Computed values

rev-vdW-DF2 run on YCl in R-3m, #166 finished: cell volume per atom = 27.5 Å3/atom
G0W0 with spin-orbit coupling run on half-Heusler TiPdSn finished: calculated bandgap energy = 0.51 eV
DFT-r2SCAN run on TmIn3Al8P12 in P1, #1 finished: ε_elec from r2SCAN = 7.95
band alignment in G0W0 (on r2SCAN's bands) run on (11-20) ordered Hg0.2Cd0.8Te surface in R3m, #160 finished: ionisation energy of the most stable surface (G₀W₀) = 6.05 eV, EA (G0W0) = 4.95 eV